Computed values

compound	symmetry	system	method	result
Ba2SrTl3S3Cl3	Cm	-	rVV10	longitudinal sound speed in the polycrystalline material 2.787 km/s; transverse elastic wave velocity in the polycrystal 1.445 km/s; ΘD (elastic) 150.5 K
TaRu3B	Pm-3m, #221	-	HSE06	calculated band-gap energy 0.00 eV
Pb3Si4	R-3m, #166	-	PBEsol	calculated band-gap energy 0.00 eV
CaMnF6	R-3	-3% uniaxial strain along [0001]	optB86b-vdW+U	maximum site-projected spin moment 2.907 μ_B
Ge3N2O3	Cmcm, #63	-	HLE16	electron effective mass m* 0.24 m0
Ag2ZnPbTe4	I-42m, #121	-	r2SCAN	mean atomic volume 33.0 A^3/atom
TiWZn4	P4/mmm	-	rev-vdW-DF2	density of states within about 0.2 eV of the Fermi energy 0.470 states/eV per atom
3R-WS2	-	sheared by +2.4% between the [11-20] and [1-100] axes	GFN1-xTB (tight binding)	lowest optical phonon frequency at Γ (imaginary shown as negative) 306.6 cm-1